Computed values

Task: estimate the DFT (PBE) result for Ag1 Ca2 O6 Os1 (space group Fm-3m).
Answer: average DOS within approximately ±0.2 eV of the Fermi level 0.762 states/eV per atom and spin polarization near the Fermi level 65.73 %

Task: estimate the rev-vdW-DF2 result for ordered HgCl0.5I0.5 (space group I4mm).
Answer: elastic stiffness c13 13.55 GPa, elastic stiffness c33 84.63 GPa, elastic stiffness c44 4.25 GPa and VRH Poisson's ratio 0.351